DFT results

According to HSE06, a (111)-oriented surface of Rh3Ni in Pm-3m (6.4 Å thin film) has a net spin moment of 0.69 Bohr magnetons per atom. At the GW (G0W0 from HSE06) level, a neutral missing Te atom (v_Te) (site 1 of 6) in Cd4Hg3SeTe6 in P1 (28-atom supercell) shows a calculated maximum bandgap in the neighbourhood of the Fermi energy of 1.293 eV and a calculated energy separation between the highest filled and lowest empty states of 1.293 eV. At the MACE-MPA-0 (machine-learned potential) level, Co3NiAg2Sb8 in Cm shows an atomic volume of 20.9 Å³/atom. According to r²SCAN+rVV10, W2MoVTe8 in Pmm2 has a lattice parameter a of 3.549 Å, a unit cell dimension b of 14.09 Å and a lattice parameter c of 6.181 Å. According to HSE03, Se substituting for N in Mn3N2 in I4/mmm (1 in 16) (remark: doubtful: the result may have an error that comes from the set-up or the analysis) has a largest on-site spin moment of 3.656 Bohr magnetons. According to r2SCAN, a (010)-oriented surface of LaZn2GaAl in Imm2 (10.5 Å thin film) has a calculated bandgap energy of 0.00 eV. According to r2SCAN, a neutral missing As atom (v_As) (site 3 of 4) in In4Al3As4Sb3 in Imm2 (28-atom supercell) (remark: doubtful) has a total spin magnetic moment of the cell of 0.334 Bohr magnetons and a largest on-site spin moment of 0.040 Bohr magnetons. According to optB88-vdW, Ta12SnAu3 in Fm-3 (remark: doubtful: it includes the strain energy of another functional's geometry) has a formation energy from the elements of 0.02 eV atom⁻¹. According to PBEsol, Mg6Zn3HgS2Te8 in Cm has an avg. distance from Zn to its 4 NNs of 2.606 Å and an avg. distance from Hg to its 4 NNs of 2.722 Å. According to optB88-vdW, IrIn3 in Cmcm (remark: doubtful: it includes the strain energy of another functional's geometry) has a formation energy from the elements of -0.08 eV atom⁻¹. According to EAM (force field), TiAu9 in C2/m has an atomic volume of 17.2 Å³/atom. At the PBEsol level, a substitutional Sc impurity at the Ca site (Sc_Ca) in CaPt3Al2 in P6/mmm (25% Sc substitution) (remark: doubtful) shows a density of states within about 0.4 eV of the Fermi energy of 0.329 states/eV per atom. At the PBEsol level, a (001)-oriented surface of Ru3Rh2CoAl6 in Immm (6.3 Å thin film) shows a density of states within about 0.2 eV of the Fermi energy of 0.727 states/eV per atom. At the N12-SX level, Pb2CdTe3 in P-3m1 shows a calculated bandgap energy of 0.51 eV. According to MS2, HgPbTe2 in P4/mmm has an atomic volume of 30.3 Å³/atom. At the LDA level, Y2Se2Te in Immm shows a bulk modulus B0 of 46 GPa.